Simulation summary

When the WTaAgO₆(110) surface in Ima2 is calculated with r2SCAN+rVV10, the surface energy per unit area is 0.97 J m-2.

When the (0001) surface of Ba2NiZn in R3m is calculated with r2SCAN+rVV10, the surface energy per unit area is 0.30 J m-2.